- hydrogen-containing Σ = 7 (321)[-111] symmetrical tilt boundary in face-centred cubic Ir, at interstitial sites, 1.21 atoms nm⁻² of solute: PBEsol + Landauer transport (remark: the same calculation in r2SCAN missed its lab check on pure metals' clean boundaries; may not be converged) solute-induced increase in specific grain boundary resistance -0.029 fΩ m², area-specific resistance 0.695 fΩ m², mean probability of electron backscattering at the interface 58.4 %, areal Landauer conductance 0.8399 ×10¹⁵ S/m²
- O at the bcc W Σ19(116)[1-10] STGB, at interstitial sites, 1.62 atoms nm⁻² of solute: PBEsol with spin–orbit coupling + Landauer transport (remark: the same calculation in r2SCAN missed its lab check on pure metals' clean boundaries; the functionals differ widely on the added resistance; may not be converged) solute-induced increase in specific grain boundary resistance 0.090 fΩ m², area-specific resistance 1.51 fΩ m², mean probability of electron backscattering at the interface 55.1 %, areal Landauer conductance 0.3648 ×10¹⁵ S/m²